Task: estimate the r2SCAN result for a Zn atom (bonded to 4 O; 3.81 Å from the defect) at interstitial H (charge -1; as a hydroxyl; nearest metals In at 2.5 Å, In at 2.6 Å, In at 2.8 Å, In at 2.9 Å and In at 3.3 Å) in indium zinc oxide (amorphous, 1 In per 2 Zn) (remark: not checked against measurements; a learned potential made the glass; metals trap two of the electrons, and in HSE06 such forms are almost never as stable as charge +1; includes a lasting rearrangement of the glass; without the cell's charged background, about 0.2 eV higher per unit of positive charge; with the core hole its sign may differ).
Answer: initial-state Zn 1s binding-energy shift (relative to its element's mean in the defect-free film) 0.16 eV and initial-state Zn 1s binding-energy shift (relative to the same atom without the defect) 0.17 eV

Q: What does r2SCAN give for a Zn atom (bonded to 4 O; 2.83 Å from the defect) at an O vacancy holding one H (charge -1; as H on metal; the missing O was bonded to 3 In; nearest metals In at 1.9 Å, In at 2.2 Å, In at 2.2 Å, Zn at 3.5 Å and Zn at 3.5 Å) in amorphous 3:1:2 indium-gallium-zinc oxide (remark: not checked against measurements; a learned potential made the glass; it may ionize in a larger cell; metals trap two of the electrons, and in HSE06 such forms are almost never as stable as charge +1; includes a lasting rearrangement of the glass; without the cell's charged background, about 0.2 eV higher per unit of positive charge; with the core hole its sign may differ)?
A: The initial-state Zn 1s binding-energy shift (relative to its element's mean in the defect-free film) is 0.35 eV and the initial-state Zn 1s binding-energy shift (relative to the same atom without the defect) is 0.06 eV.

Task: estimate the r2SCAN result for a Zn atom (bonded to 4 O; to 3 O without the defect; 3.71 Å from the defect) at an O vacancy (charge 0; the missing O was bonded to 2 Ga and 1 Zn; nearest metals Ga at 1.6 Å, Zn at 1.8 Å, Ga at 2.3 Å, Ga at 2.5 Å and Zn at 3.4 Å) in gallium zinc oxide (amorphous, 2 Ga per 1 Zn) (remark: not checked against measurements; a learned potential made the glass; with the core hole its sign may differ).
Answer: initial-state Zn 1s binding-energy shift (relative to its element's mean in the defect-free film) 0.44 eV and initial-state Zn 1s binding-energy shift (relative to the same atom without the defect) -0.33 eV

Q: What does r2SCAN give for a Zn atom (bonded to 4 O; 3.39 Å from the defect) at an O vacancy (charge +2; the missing O was bonded to 2 Ga and 1 Zn; nearest metals Ga at 2.1 Å, Zn at 2.6 Å, Zn at 3.0 Å, Ga at 3.3 Å and Zn at 3.4 Å) in gallium zinc oxide (amorphous, 1 Ga per 5 Zn) (remark: not checked against measurements; a learned potential made the glass; without the cell's charged background, about 0.2 eV higher per unit of positive charge; with the core hole its sign may differ)?
A: The initial-state Zn 1s binding-energy shift (relative to its element's mean in the defect-free film) is -0.26 eV and the initial-state Zn 1s binding-energy shift (relative to the same atom without the defect) is 0.18 eV.